Simulation summary

| crystal | space group | case | method | remark | result |
|---|---|---|---|---|---|
| rutile VO2 | P42/mnm | - | DFT-PBEsol | - | magnetic moment per atom 0.3 μ_B/atom |
| MnCoFe6 | Pmm2 | at 4 GPa | MEAM (force field) | - | atomic volume 11 Å^3/atom |
| RuNi2Ge6 | P-3m1 | - | LAK | doubtful | near-Fermi-level density of states (DOS, window half-width ≈ 0.2 eV) 0.369 states/eV per atom |
| NiPd | P-6m2 | - | MACE-MPA-0 (machine-learned potential) | - | enthalpy of formation 0.1 eV/atom |